Computed values

HSE06 hybrid DFT run on Be₂SnGeP₄ (space group I4̄), (100) surface, film thickness 5.3 Å (remark: doubtful: the cells may differ in a second way, such as a distortion that only some of them made, so their differences needn't come from the stated change) finished: calculated band gap = 0.75 eV
HSE06 hybrid DFT run on TiCr₂Te₂S₄ (space group Cm) finished: calculated band gap = 0.00 eV
HSE12s run on Hf₂ZrN₂ (space group R3m), (112̄0) surface, film thickness 11.2 Å finished: calculated band gap = 0.00 eV
HSE06 hybrid DFT run on Y₆Bi₃TeSe₂ (space group C2/m) finished: calculated band gap = 0.00 eV
BEEF-vdW run on Au₃Cu₂ (space group C2/m), (001) surface, film thickness 8.9 Å finished: calculated band gap = 0.00 eV
HSE12s run on Rb2MgCdF6 (space group Fm-3m) finished: calculated band gap = 7.85 eV
HSE06 hybrid DFT run on BaRh₂In (space group P6₃/mmc), (101̄0) surface, film thickness 8.0 Å finished: calculated band gap = 0.00 eV
HISS run on CdZn₂O₃ (space group I4̄m2), (100) surface, film thickness 5.0 Å finished: calculated band gap = 2.88 eV